Simulation summary

Compound & Space group & Theory & Result \\
\hline
aluminium monosulfide & P6$_{3}$/mmc & optB86b-vdW & density ρ 2.24 g/cm3; ΔE vs. competing phases 28 meV/atom \\
ZrSc$_{7}$N$_{8}$ & Fm$\bar{3}$m & r²SCAN & density ρ 4.70 g/cm3; ΔE vs. competing phases -3 meV/atom; E$_{coh}$ per atom 6.69 eV atom⁻¹; total DOS at the Fermi energy 0.11 per eV per atom \\
FeTcDy & Imma & r²SCAN & density ρ 10.03 g/cm3; ΔE vs. competing phases 14 meV/atom; total DOS at the Fermi energy 0.76 per eV per atom \\
Ti$_{3}$La$_{2}$CaSr$_{2}$O$_{12}$ & P1 & r²SCAN & density ρ 5.33 g/cm3; ΔE vs. competing phases 40 meV/atom; E$_{coh}$ per atom 6.56 eV atom⁻¹ \\